r²SCAN predicts that Se₃SiTl₂ (P-1, triclinic) has a volume of 30 Å³ per atom.
r²SCAN gives BiScZr₂ (Cmcm, orthorhombic) a bulk modulus of 80 GPa.